DFT results

rhombohedral LiPb(01-12)/tetragonal silver aluminum sulfide (101) interface | r2SCAN+rVV10 with HSE06 band edges (remark: this method failed a lab check: a barrier's change between two metals on one substrate) | n-type barrier height: 1.25 eV | p-type barrier height: 1.94 eV
hexagonal niobium diboride (10-11)/cubic lutetium oxide (110) interface | r2SCAN+rVV10 with HSE06 band edges (remark: this method failed a lab check: a barrier's change between two metals on one substrate) | n-type barrier height: 2.03 eV | p-type barrier height: 3.69 eV
cubic copper(111)/cubic calcium fluoride (111) interface | r2SCAN+rVV10 with HSE06 band edges (remark: this method failed a lab check: a barrier's change between two metals on one substrate) | n-type barrier height: 3.88 eV | p-type barrier height: 5.61 eV
magnesium(0001) contact to 1L tin diselenide | r2SCAN+rVV10 with HSE06 band edges (remark: the sheet didn't stay whole; this method failed a lab check: a barrier's change between two contacts, against spectra) | n-type barrier height: -0.278 eV | p-type barrier height: 1.71 eV
hexagonal strontium(0001)/monoclinic barium orthotitanate (001) interface | r2SCAN+rVV10 with HSE06 band edges (remark: this method failed a lab check: a barrier's change between two metals on one substrate) | n-type barrier height: 1.03 eV | p-type barrier height: 4.73 eV
bismuth(01-12) contact to 1L tungsten diselenide | r2SCAN+rVV10 with HSE06 band edges (remark: this method failed a lab check: a barrier's change between two contacts, against spectra) | n-type barrier height: 0.694 eV | p-type barrier height: 1.05 eV
cubic SrPd2(100)/rhombohedral RbLaS2(10-14) interface | r2SCAN+rVV10 with HSE06 band edges (remark: this method failed a lab check: a barrier's change between two metals on one substrate) | n-type barrier height: 0.746 eV | p-type barrier height: 2.68 eV
cubic silver(111)/rhombohedral RbSmSe2(10-14) interface, lattice match 2 | r2SCAN+rVV10 with HSE06 band edges (remark: this method failed a lab check: a barrier's change between two metals on one substrate; 4f levels left out) | n-type barrier height: 0.608 eV | p-type barrier height: 1.90 eV
hexagonal BaAg5(11-21)/orthorhombic yttrium scandate (110) interface | r2SCAN+rVV10 with HSE06 band edges (remark: this method failed a lab check: a barrier's change between two metals on one substrate) | n-type barrier height: 2.65 eV | p-type barrier height: 3.65 eV
cubic copper(110)/hexagonal gallium(II) sulfide (0001) interface | r2SCAN+rVV10 with HSE06 band edges (remark: this method failed a lab check: a barrier's change between two metals on one substrate) | n-type barrier height: 0.392 eV | p-type barrier height: 1.89 eV
cubic ScPd3(110)/trigonal SrMg2As2(0001) interface | r2SCAN+rVV10 with HSE06 band edges (remark: this method failed a lab check: a barrier's change between two metals on one substrate) | n-type barrier height: 1.12 eV | p-type barrier height: 0.741 eV
hexagonal yttrium disilicide (10-10)/tetragonal AlInAs2(100) [zincblende (110)] interface | r2SCAN+rVV10 with HSE06 band edges (remark: this method failed a lab check: a barrier's change between two metals on one substrate) | n-type barrier height: 0.344 eV | p-type barrier height: 1.05 eV
platinum(111) contact to 1L tin disulfide | r2SCAN+rVV10 with HSE06 band edges (remark: this method failed a lab check: a barrier's change between two contacts, against spectra) | n-type barrier height: 0.306 eV | p-type barrier height: 2.16 eV
cubic rhodium(111)/monoclinic boron carbide (010) interface | r2SCAN+rVV10 with HSE06 band edges (remark: this method failed a lab check: a barrier's change between two metals on one substrate) | n-type barrier height: 2.27 eV | p-type barrier height: 1.52 eV
Ni on GaAs(001) | r2SCAN with HSE06 band edges (remark: this method failed a lab check: a barrier's change between two contacts on one III–V crystal; this method failed a lab check: a barrier's change between two nitrides or other such compounds on Si or Ge) | n-type barrier height: 0.706 eV | p-type barrier height: 0.519 eV; vs experimental value: Ni on GaAs: Schottky barrier for electrons = 0.88 eV (n-type, Pt/Ni bilayer contact, unreacted), Schottky barrier for holes = 0.62 eV (p-type, I-V)
palladium(111)–lead tungstate (001) interface | r2SCAN+rVV10 with HSE06 band edges | n-type barrier height: 2.15 eV